Within RPBE ΔSCF on r2SCAN+rVV10 geometries, a C atom (bonded to O and Ru, and to 3 Mo of the surface) of intact adsorbed RuCpEt(CO)2 on Mo(110) with one threefold-site O atom per two top-layer Mo atoms (2×1 periodicity) (adsorbed at a surface density of 0.89 × 10¹⁴ per cm²) (remark: its lab check passed, but had no case like this) is found to have a core-level C 1s binding energy (from the Fermi level, calibrated to one measured line) of 285.18 eV. Within r2SCAN ΔSCF on r2SCAN+rVV10 geometries, a C atom (in a molecule with no bond to the surface; bonded to H and 2 N) of intact adsorbed imidazole on hydroxylated α-cristobalite SiO2(101) (single silanols, 4.9 OH/nm²) (adsorbed at a surface density of 0.61 × 10¹⁴ per cm²) (remark: its lab check passed, but had no case like this) is found to have a core-level C 1s binding energy (from the vacuum level of the adsorbate-free surface, calibrated to one measured line) of 291.83 eV. Within HSE06 ΔSCF on r2SCAN+rVV10 geometries, a C atom (in C13H17HfO; bonded to 3 H and C; 3.8 Å above the adsorbate-free surface's top heavy atom) of the adsorbed product of the step Si-H* + Hf(MeCp)2Me(OMe) → Si-Hf(MeCp)2(OMe)* + CH4 on H/Si(100)-(2×1) (1 ML, one H per dimer atom) (adsorbed at a surface density of 0.85 × 10¹⁴ per cm²) (remark: its lab check passed, but had no case like this; the product may have lower forms) is found to have a core-level C 1s binding energy (from the vacuum level of the adsorbate-free surface, calibrated to one measured line) of 290.16 eV. A C atom (bonded to 3 H and C; C-C 1.53 Å) of intact adsorbed AlEt3 on bare Ru(0001) surface (adsorbed at a surface density of 0.99 × 10¹⁴ per cm²) was studied in PBEsol ΔSCF on r2SCAN+rVV10 geometries (remark: its lab check passed, but had no case like this; partly dissociated, with a bond stretched by over 18%), where its core-level C 1s binding energy (from the Fermi level, calibrated to one measured line) equals 284.37 eV. Within PBEsol ΔSCF on r2SCAN+rVV10 geometries, a C atom (in CH3Al; bonded to 3 H and Al) of reacted AlMe2Cl (split into CH3Al (on N), CH3 (on Si) and Cl (on Si)) on pristine β-Si3N4(10-10) (adsorbed at a surface density of 0.76 × 10¹⁴ per cm²) (remark: its lab check passed, but had no case like this; other products may be lower) is found to have a core-level C 1s binding energy (from the vacuum level of the adsorbate-free surface, calibrated to one measured line) of 289.67 eV. A C atom (in C4F5; bonded to 2 F and C, and to O of the surface) of reacted hexafluorobutadiene (split into C4F5 (on Hf and O) and F (on Hf)) on clean m-HfO2(-111) (adsorbed at a surface density of 0.76 × 10¹⁴ per cm²) was studied in r2SCAN ΔSCF on r2SCAN+rVV10 geometries (remark: its lab check passed, but had no case like this; other products may be lower), where its core-level C 1s binding energy (from the vacuum level of the adsorbate-free surface, calibrated to one measured line) equals 296.57 eV. Within PBEsol ΔSCF on r2SCAN+rVV10 geometries, a C atom (in C4F5; bonded to F and C, and to O of the surface) of reacted hexafluorobutadiene (split into F (on Ir) and C4F5 (on Ir and O)) on Ir(111) surface with a 1/4 ML (2×2) oxygen overlayer in fcc hollow sites (adsorbed at a surface density of 0.98 × 10¹⁴ per cm²) (remark: its lab check passed, but had no case like this; other products may be lower) is found to have a core-level C 1s binding energy (from the Fermi level, calibrated to one measured line) of 287.74 eV. A C atom (bonded to 3 C and N; C-C 1.52 to 1.53 Å, C-N 1.55 Å) of intact adsorbed SiH2(NHtBu)2 on bare CoSi2(111) slab whose topmost trilayer is Si–Co–Si (adsorbed at a surface density of 0.91 × 10¹⁴ per cm²) was studied in r2SCAN ΔSCF on r2SCAN+rVV10 geometries (remark: its lab check passed, but had no case like this; at best metastable, as a reacted form is lower), where its core-level C 1s binding energy (from the Fermi level, calibrated to one measured line) equals 286.26 eV. Within RPBE ΔSCF on r2SCAN+rVV10 geometries, a C atom (bonded to 2 H and 2 C; one of 2 alike) of intact adsorbed Ru(EtCp)2 on bare Rh(111) surface (adsorbed at a surface density of 1.01 × 10¹⁴ per cm²) (remark: its lab check passed, but had no case like this; partly dissociated, with a bond stretched by over 18%) is found to have a core-level C 1s binding energy (from the Fermi level, calibrated to one measured line) of 284.93 eV. A C atom (in C5HF6O2; bonded to H and 2 C) of reacted hexafluoroacetylacetone (enol) (split into C5HF6O2 (on Zr) and H (on O)) on (-111)-oriented monoclinic ZrO2 after surface hydroxylation (4.5 × 10¹⁴ OH/cm² in bridging sites) (adsorbed at a surface density of 0.75 × 10¹⁴ per cm²) was studied in HSE06 ΔSCF on r2SCAN+rVV10 geometries (remark: its lab check passed, but had no case like this; other products may be lower), where its core-level C 1s binding energy (from the vacuum level of the adsorbate-free surface, calibrated to one measured line) equals 290.14 eV. A C atom (bonded to H, 2 C and Ir; C-C 1.44 Å, C-Ir 2.18 Å; one of 2 alike) of gaseous (1,3-cyclohexadiene)(methylcyclopentadienyl)iridium (Ir(MeCp)(chd)) (molecule in isolation) was studied in RPBE ΔSCF on r2SCAN+rVV10 geometries (remark: its lab check passed, but lacked some of these elements), where its core-level C 1s binding energy (from the vacuum level, calibrated to one measured line) equals 289.87 eV and its core-level C 1s binding-energy shift (relative to C bonded to 4 H in gaseous CH4) equals -0.97 eV. Within RPBE ΔSCF on r2SCAN+rVV10 geometries, a C atom (bonded to H, 2 C and Hf; one of 10 alike) of gaseous bis(cyclopentadienyl)dimethylhafnium (HfCp2Me2) (isolated molecule) (remark: its lab check passed, but lacked some of these elements) is found to have a core-level C 1s binding energy (from the vacuum level, calibrated to one measured line) of 290.07 eV and a core-level C 1s binding-energy shift (relative to C bonded to 4 H in gaseous CH4) of -0.77 eV. Within PBEsol ΔSCF on r2SCAN+rVV10 geometries, a C atom (bonded to 3 C) of intact adsorbed Ru(EtCp)2 on bare W(110) surface (adsorbed at a surface density of 0.88 × 10¹⁴ per cm²) (remark: its lab check passed, but had no case like this; partly dissociated, with a bond stretched by over 18%) is found to have a core-level C 1s binding energy (from the Fermi level, calibrated to one measured line) of 284.02 eV. Within r2SCAN ΔSCF on r2SCAN+rVV10 geometries, a C atom (in C6H18N3Ti; bonded to 3 H and N; one of 6 alike) of the adsorbed product of the step Ti(NMe2)4 → Ti(NMe2)3* + NMe2* on bare Cu(111) (coverage 1.14 per nm²) (remark: its lab check passed, but had no case like this; the product may have lower forms) is found to have a core-level C 1s binding energy (from the Fermi level, calibrated to one measured line) of 285.53 eV. Within r2SCAN ΔSCF on r2SCAN+rVV10 geometries, a C atom (bonded to H and 2 C) of intact adsorbed acetylacetone (enol) on Ge(100)-p(2×2) (clean, buckled dimers) (adsorbed at a surface density of 0.78 × 10¹⁴ per cm²) is found to have a core-level C 1s binding energy (from the vacuum level of the adsorbate-free surface, calibrated to one measured line) of 288.50 eV. Within HSE06 ΔSCF on r2SCAN+rVV10 geometries, a C atom (in C2H6In; bonded to 3 H and In; one of 2 alike) of reacted InMe3 (split into C2H6In (on Ge and O) and CH3 (on Si)) on Si0.5Ge0.5(100) with Si–OH and Ge–H on every dimer, alternating sides along the dimer row (adsorbed at a surface density of 0.82 × 10¹⁴ per cm²) (remark: its lab check passed, but had no case like this; one random arrangement of the alloy; other products may be lower) is found to have a core-level C 1s binding energy (from the vacuum level of the adsorbate-free surface, calibrated to one measured line) of 287.97 eV. Within HSE06 ΔSCF on r2SCAN+rVV10 geometries, a C atom (bonded to H, 2 C and Y; C-C 1.41 to 1.42 Å, C-Y 2.65 Å; one of 6 alike) of gaseous tris(ethylcyclopentadienyl)yttrium (Y(EtCp)3) (molecule in isolation) (remark: its lab check passed, but lacked some of these elements) is found to have a core-level C 1s binding energy (from the vacuum level, calibrated to one measured line) of 289.42 eV and a core-level C 1s binding-energy shift (relative to C bonded to 4 H in gaseous CH4) of -1.43 eV. Within r2SCAN ΔSCF on r2SCAN+rVV10 geometries, a C atom (bonded to O and W, and to Ni of the surface; one of 2 alike) of intact adsorbed W(CO)6 on bare NiAl(110) (coverage 1.08 per nm²) (remark: its lab check passed, but had no case like this; at best metastable, as a reacted form is lower) is found to have a core-level C 1s binding energy (from the Fermi level, calibrated to one measured line) of 285.41 eV. Within PBEsol ΔSCF on r2SCAN+rVV10 geometries, a C atom (bonded to 2 H, N and C; one of 4 alike) of intact adsorbed Zr(NEtMe)4 on hydroxylated alpha-phase Al2O3 (0001) with 15.3 × 10¹⁴ bridging OH groups per cm² (adsorbed at a surface density of 0.73 × 10¹⁴ per cm²) (remark: its lab check passed, but had no case like this) is found to have a core-level C 1s binding energy (from the vacuum level of the adsorbate-free surface, calibrated to one measured line) of 289.79 eV. Within RPBE ΔSCF on r2SCAN+rVV10 geometries, a C atom (bonded to H, 2 C and Zr; one of 5 alike) of intact adsorbed ZrCp(NMe2)3 on bare TiN(100) surface (adsorbed at a surface density of 0.86 × 10¹⁴ per cm²) (remark: its lab check passed, but had no case like this; the hole is probably overscreened in this small cell; a charge-transfer final state, so the main line may lie higher) is found to have a core-level C 1s binding energy (from the Fermi level, calibrated to one measured line) of 285.31 eV.